DFT results

Crystal, Case, Theory, Remark, Result
acac_ad + HCOOH_ad → Hacac_ad + HCOO_ad on the (321) surface of Mo, "Hacac: acetylacetone (enol), acac: acetylacetonate", optB88-vdW//rev-vdW-DF2, not checked against measurements, reaction energy (each species adsorbed separately) -0.26 eV
clean MgO(100), "etch step COF2(g) → COF (on 1 Mg and 1 O) + F (on 2 Mg) (COF2 breaking its C-F bond), 1.41 nm² cell", RPBE//r2SCAN+rVV10, not checked against measurements; the product is barely a minimum, reaction energy (from the separated reactants to the product) -0.21 eV
"(010) surface of fluorinated β-Ga2O3, 11.6 F atoms/nm²", "ligand transfer F* + AlCl(CH3)2 → Cl* + AlF(CH3)2, which hands Cl to a top Ga atom (originally bonded to 3 F and 2 O; already with 1 Cl in place of as many F), 1.37 nm² cell", ωB97M-V//r2SCAN+rVV10, "not checked against measurements; other bonds change too; the surface is metastable, as it has a lower form", "reaction energy (from the separated reactants to the adsorbed products, before desorption) -2.00 eV"
the reaction HCOOH* → HCOO* + H* on Ru(0001) precovered with 9.8 CO per nm², 1.02 nm² cell, r2SCAN+rVV10//rev-vdW-DF2, not checked against measurements, reaction energy (each species adsorbed separately) -0.55 eV
CO_ad → Cad + O_ad on the (111) surface of Pt, -, rev-vdW-DF2, not checked against measurements, reaction energy (each species adsorbed separately) 1.74 eV
the reaction CH3CH(CH2)NC(CH3)NCH(CH3)CH3* → CH3CH(CH3)NC(CH3)N* + CH3CHCH2* on Al/Ni-terminated NiAl(110), -, r2SCAN+rVV10//rev-vdW-DF2, not checked against measurements, reaction energy (each species adsorbed separately) -0.30 eV
surface reaction *HCl → *Cl + *H on the Rh(111) surface already carrying 7.0 chlorine atoms per nm², 1.01 nm² cell, rev-vdW-DF2, not checked against measurements, reaction energy (each species adsorbed separately) -0.31 eV
reaction Hhfac* → hfac* + H* on Cu(111), "Hhfac: hexafluoroacetylacetone (enol), hfac: hexafluoroacetylacetonate", rev-vdW-DF2, not checked against measurements, reaction energy (each species adsorbed separately) -0.10 eV
a-Al2O3 slab with 7.2 surface OH per nm², "reaction O-H* + B2H6 → O-B2H5* + H2, 1.11 nm² cell", r2SCAN+rVV10, not checked against measurements; one patch of a glass that a learned potential made; other bonds change too; the slab has a lower form, reaction energy (from the separated reactants to the adsorbed products) -0.75 eV; reaction energy (from the separated reactants to the separated products) -0.63 eV; desorption energy of the gaseous product 0.12 eV
Hf2Si2O5N2 (amorphous), "reaction Si-O + HF → Si-F + H-O of one molecule with one Si-O bond, mean over 3 typical bonds", r2SCAN on r2SCAN+rVV10 geometries, the same calculation in r2SCAN+rVV10 missed its lab check on reaction energies; a learned potential made the glass; the search is unsure in glasses with a metal; many such bonds gave no path; at some sites the attacked bond doesn't fully break, "reaction energy (from the free gas and the empty glass, negative if favourable) -0.03 eV"
the reaction TiBr4* + SiCl3* → TiBr3* + SiBrCl3* on Si-terminated C54-TiSi2(111), -, RPBE//rev-vdW-DF2, this method puts whole depositions too far uphill, reaction energy (each species adsorbed separately) 0.19 eV
IrCl3(ads) → IrCl2(ads) + Cl(ads) on the Ir(111) surface, -, optB88-vdW//rev-vdW-DF2, this method puts whole depositions too far uphill; a bond is so stretched that an adsorbate may be little more than its pieces, reaction energy (each species adsorbed separately) -0.25 eV